Crystal; Space group; System; Theory; Remark; Result
polar orthorhombic (Pca21) ZrO2 with Y on 3.12% of the cation sites and F on 1.56% of the anion sites; -; stress-free, one quasi-random Zr31YO63F cell, single domain, axis 1 the long one and 3 along the polarization as counted from fluorite; DFT (LDA); not checked against measurements; "piezoelectric stress constant e33 -1.72 C/m²; piezoelectric stress constant e31 -1.16 C/m²; piezoelectric stress constant e32 -1.67 C/m²; piezoelectric stress constant e15 -0.18 C/m²; piezoelectric stress constant e24 0.76 C/m²"
RhCl(CO)₂* + AlH₃* → AlH₃Cl* + Rh(CO)₂* on Rh(111); -; -; r2SCAN+rVV10//rev-vdW-DF2; "this method puts whole depositions too far uphill; the slab's lower magnetic state isn't used"; surface reaction energy ΔE, each adsorbate in its own cell -0.93 eV
lone sodium atom on a free-standing one-layer 1T-ZrS₂ membrane with two S vacancies, one in each face and as near each other as possible; -; -; r2SCAN+rVV10; "this method missed its lab check; the empty opening is metastable; a site away from the opening is lower"; "E_ads at the most favorable site, referenced to the isolated atom, positive for binding 2.42 eV; energy relative to bulk Na at its deepest site -1.29 eV; ΔE at the most stable site, relative to an adatom on the defect-free sheet 0.20 eV"
gaseous Mo(CH3C(CH2)(CH3)N)((CH3)3CN)(N(CH3)2)2; -; -; ωB97M-V//ωB97X-D3(BJ); a species has a lower, rearranged form; ground-state spin multiplicity (2S+1) 2
Pt2Al3; P-3m1; Al vacancy, the 1a Al site; PBEsol + dilute-defect thermodynamics; not checked against measurements; low-T effective defect formation energy, E_f^eff, for the on-stoichiometry crystal 1.86 eV
yttrium-doped zinc blende Al₀.₇₅Sc₀.₂₅N, 4.17 at.% on the cation sublattice; -; cell and ions relaxed to zero stress, single Al₃₄Sc₁₂Y₂N₄₈ SQS cell; DFT-PBEsol; the same calculation in HSE06 missed its lab check; calculated band gap (counting any defect levels) 2.69 eV
amorphous In-Ga-Zn-O (In:Ga:Zn = 3:1:1); -; "O atom (bonded to 2 In, 1 Ga and 1 Zn; 2.50 Å from the defect) at an O vacancy holding one H (charge -1; as H on metal; the missing O was bonded to 2 In and 2 Zn; nearest metals Zn at 2.0 Å, In at 2.3 Å, In at 2.4 Å, Ga at 2.5 Å and Zn at 2.6 Å)"; DFT-r2SCAN; "such values missed their lab check; a learned potential made the glass; it may ionize in a larger cell; metals trap two of the electrons, and in HSE06 such forms are almost never as stable as charge +1; the sign means little, as η is near 1"; "¹⁷O quadrupolar coupling constant C_Q -3.68 MHz; asymmetry ηQ of the quadrupole coupling tensor 0.93"
β-gallium(III) oxide; C2/m, #12; silicon at the gallium position, 4i site, CN = 4 (O), mean d = 1.85 Å; DFT-r2SCAN; -; silicon Bader net charge at a total defect charge of +1 3.31 e
ZnTe; F-43m; F on Te's site; DFT-HSE06; this method missed its lab check; "highest stable defect charge state 1 e; lowest thermodynamically stable charge state -1 e"
YAu2; I4/mmm; r2SCAN structure; LAK; -; "ballistic conductance per unit area across the (001) plane 0.511 ×10¹⁵ S/m²; ballistic conductance per unit area across the (100) plane 0.438 ×10¹⁵ S/m²; ballistic conductance per unit area across the (110) plane 0.451 ×10¹⁵ S/m²; ballistic conductance per unit area across the (101) plane 0.463 ×10¹⁵ S/m²; ballistic conductance per unit area across the (111) plane 0.461 ×10¹⁵ S/m²"
wurtzite AlN; P63mc; vacancy of N next to interstitial H, charge +1, spin 1/2, about C1 symmetry, nucleus: Al with 1 H at 1.76 Å and 3 N at 1.84 to 1.88 Å, 3.37 Å from the atom with the most spin; r2SCAN on HSE06 geometries; "this charge is never the stable one; the isotropic part lacks core polarization"; "²⁷Al Fermi contact coupling A_iso 21.1 MHz; ²⁷Al dipolar hyperfine coupling b (A∥ = a_iso + 2b) 2.61 MHz"
Pt single atom on pristine 1H-phase MoSe₂ monolayer, free-standing; -; -; r2SCAN+rVV10; "not checked against measurements; the top is a crossing of two electronic states; assumes that the spin changes freely"; Eb for penetration through the sheet, from the landing site 2.27 eV
gaseous AlH2(iPr); -; name: dihydrido(isopropyl)aluminium; B2GP-PLYP-D3(BJ)//ωB97X-D3(BJ); -; "vertical ionization potential 9.34 eV; IP_ad 8.37 eV"
the gas-phase dissociative ionization e⁻ + IrOF2 → IrF2 + O⁺ + 2 e⁻; -; -; ωB97M-V//ωB97X-D3(BJ); "not checked against measurements; includes a large, rough spin-orbit shift"; thermodynamic threshold energy at 0 K 17.64 eV
adlayer of acac on Ru(101̄1); -; 1.59 nm² cell, acac: acetylacetonate; optB88-vdW//rev-vdW-DF2; "not checked against measurements; a forced packing, past saturation"; mean energy of formation per adspecies at a surface density of 4.4 nm⁻², relative to CH₄(g), H₂O(g) and H₂(g) 4.34 eV
the gas-phase ligand exchange NbF5 + AlH3 → NbHF4 + AlH2F; -; -; CCSD(T)//ωB97X-D3(BJ); "not checked against measurements; its basis overbinds saddles with such heavy atoms, so the barrier is probably too low"; relative enthalpy ΔH of the singlet TS in step 2 of 2 at 298 K (separated reactants as zero) -90.9 kJ/mol
Cu substituting for Al at the metastable form of the coincidence interface of Al-terminated θ-CuAl2(001) with N-terminated WC-type TaN(0001); -; one antisite atom per 1.08 nm², matched at 3:15 surface cells, rotated by 15°, TaN strained by 0.1% and -3.7%; DFT-r2SCAN; "not checked against measurements; an idealized interface, with no sites tried inside the TaN; the clean interface may be only metastable; a lower structure may exist; the fracture surfaces are metastable; a lower, rearranged form isn't counted; the conductor would break within itself first"; fracture-surface segregation energy of an antisite atom in CuAl₂, from a bulk substitutional site to the CuAl₂ fracture surface, negative if bound -0.70 eV
clean Si(001)-2x1; -; reaction SiH3Cl(g) → SiH2Cl* + H* (dissociative adsorption) at the two atoms of one dimer (bare Si and bare Si), 2.36 nm² supercell; HSE06-D3(BJ)//r2SCAN+rVV10; not checked against measurements; "ΔE_ads before reaction (negative if bound) -0.60 eV; product energy referenced to the separated reactants -2.45 eV"
InGaZnO₄ (IGZO); P2/m, #10; silver at the gallium position, Ga and Zn ordered in rows, charge +1, spin 1/2, about Cs symmetry, nucleus: In with 6 O at 2.13 to 2.23 Å, 4.86 Å from the atom with the most spin, mean of 2 alike; DD-PBE0 on HSE06 geometries; the sign means little, as η is near 1; CQ(¹¹⁵In) 158 MHz
[Cu(C₂H₃O₂)(OH)(H₂O)₃] in water; -; "square pyramidal, doublet, ligand bound by 1 carboxyl O; ligand, in any protonation state: acetate"; ωB97M-V/SMD//B3LYP-D4 with no outer waters; -; "Cu charge in Knizia's intrinsic atomic orbital scheme 1.41 e; intrinsic atomic orbital charge on the acetate ligand -0.74 e; average intrinsic atomic orbital (IAO) charge per coordinated water molecule 0.03 e; IAO partial charge of the OH ligand -0.78 e; IAO charge on the most positive H 0.433 e; spin population at the Cu center 0.74"
one scandium atom on a free-standing graphene sheet with a 21.8° tilt boundary of 5- and 7-membered carbon rings; -; at the saddle point for penetration through the sheet; r2SCAN+rVV10; -; "absolute out-of-plane displacement from the sheet mid-plane 0.12 angstrom; Bader charge of Sc 1.69 e; Hirshfeld atomic spin moment, Sc 0.00 Bohr magnetons; spin moment of the whole cell (N↑ − N↓) 0 Bohr magnetons; minimum Sc–C distance 1.91 angstrom; structural deformation energy of the sheet 8.77 eV"
O-deficient Y-doped monoclinic Hf₀.₅Zr₀.₅O₂ (P21/c), 6.25% of cations replaced by Y, 1.56% of O sites vacant to balance the dopant and 3.12% more vacant and uncompensated; -; cell and ions relaxed to zero stress, single Hf₁₅Zr₁₅Y₂O₆₁ SQS cell; DFT-r2SCAN; "not checked against measurements; only r2SCAN+rVV10 found the lowest electronic state"; "average low-frequency dielectric constant at constant strain 19.6; mean high-frequency relative permittivity 5.14; smallest principal value of εr^S (static) 17.8; intermediate principal value of the clamped static dielectric tensor 19.9; highest principal static k value at fixed strain 21.2"
the gas-phase abstraction NbF5 + SiH3 → NbF4 + SiH3F; -; -; transition-state theory with Eckart tunneling on PW6B95-D3(BJ)//ωB97X-D3(BJ); "not checked against measurements; overstated, as the saddle lies below the reactants"; "log10 of the high-pressure-limit rate constant (cm³ molecule⁻¹ s⁻¹) at 100 °C -12.7; log10 of the high-pressure-limit rate constant (cm³ molecule⁻¹ s⁻¹) at 200 °C -12.8; log10 of the high-pressure-limit rate constant (cm³ molecule⁻¹ s⁻¹) at 300 °C -12.8; log10 of the high-pressure-limit rate constant (cm³ molecule⁻¹ s⁻¹) at 400 °C -12.8"
atomic F adsorbed on hydroxylated α-Al2O3(0001), with 5.1 terminal OH and 5.1 bridging OH per nm²; -; areal density of adsorbates: 0.73 nm⁻²; r2SCAN+rVV10; "the gap nearly closes, so it's sensitive to the cell and method; a bond of the surface opens"; minimum F-Al distance between adsorbate F and surface Al 1.71 angstrom
gas-phase proton-transfer reaction AlF₃ + H₂O₂ → Al(OOH)F₂ + HF; -; -; ωB97X-D3(BJ); -; "S(products) − S(reactants) at 298 K and 1 bar -12.2 J/(mol K); ΔZPVE from reactants to products -4.7 kJ/mol"
reaction C₂H₅(g) + e⁻ → CH₃⁺(g) + CH₂⁻(g) + e⁻; -; parent molecule: ethyl radical; ωB97M-V//ωB97X-D3(BJ); not checked against measurements; thermodynamic threshold energy at 0 K 13.36 eV
gas-phase bond fission of WOF₂ yielding WF₂ + O; -; -; r2SCAN-D4//ωB97X-D3(BJ); "not checked against measurements; a ground state's spin is unsure"; bond dissociation energy at 0 K 7.92 eV
beta-Si3N4; P63/m; Au on Si's site, net spin 0 μB at charge -1 and 1 μB at charge -2, in a metastable form at charge -2; r2SCAN + one-dimensional multiphonon theory with HSE06 coupling; "the spin is unsure; other routes probably dominate; such values missed their lab check badly, and real capture can be far faster"; σp(T = 300 K) for direct multiphonon capture of a hole at a defect of charge -2 3.2e-19 cm²
H-containing amorphous SiBCN (8 at.% H, simulated as Si₂₈B₂₄N₅₄C₈H₁₀); -; reaction Si-C + NH3 → Si-NH2 + H-C of one molecule with one Si-C bond, at one 1.93 Å Si–C linkage selected for a low-energy saddle point, target Si bonded to 3 N and 1 C, leaving C to 2 B and 2 Si, with Si–C–X angles of 95°, 112° and 129°; transition-state theory on r2SCAN+rVV10; "not checked against measurements; the glass is a bond-switching model; this glass's gap and easiest reactions may be those of defects; no tunnelling or back reaction"; "base-10 logarithm of the unimolecular rate constant in s⁻¹ for reaction of the pre-reactive complex at 400 °C 4.0; log₁₀ k_eff (effective rate per bond in s⁻¹, equilibrium with 1 bar gas, 400 °C) 0.9; base-10 logarithm of the unimolecular rate constant in s⁻¹ for reaction of the pre-reactive complex at 900 °C 7.7; log₁₀ k_eff (effective rate per bond in s⁻¹, equilibrium with 1 bar gas, 900 °C) 2.4"
the reaction MoO(OH)F2* + H* → MoOF2* + H2O* on Mo(110); -; -; harmonic transition-state theory on rev-vdW-DF2; "this method missed its lab check on barriers; the saddle is only one stage's, and another may be higher; DFT didn't follow the whole path"; "lg(kf/s⁻¹) at 200 °C, site-normalised, unit coverages -3.8; lg(kf/s⁻¹) at 300 °C, site-normalised, unit coverages -0.7; lg(kf/s⁻¹) at 400 °C, site-normalised, unit coverages 1.5; base-10 logarithm of the per-site reverse rate constant in s⁻¹ at 300 °C and unit coverages 8.4"
Rh₃LuB₂; P6/mmm, #191; monocrystalline, zero surface specularity, mean over crystallographic orientations; RPBE + a Boltzmann size-effect model; "not checked against measurements; its bulk resistivity comes from a calculation that missed its lab check"; "thin-film resistivity at 295 K and 5 nm thickness 100 micro-ohm cm; thin-film resistivity at 295 K and 10 nm thickness 84.2 micro-ohm cm; thin-film resistivity at 295 K and 20 nm thickness 76.1 micro-ohm cm; thin-film resistivity at 295 K and 50 nm thickness 71.6 micro-ohm cm"
SiO2 on 3C-SiC(001); -; "Si atom (bonded to 4 C at 1.86 to 1.92 Å; 2.9 Å into the 3C-SiC from the interface) in a stack"; r2SCAN ΔSCF on HSE06 geometries; "atoms' shifts narrowly missed their lab check; one small model of the interface; the frozen core made Si's shifts 12% too large in test molecules"; core-level Si 2p binding-energy shift (relative to the mean line inside the 3C-SiC) 0.08 eV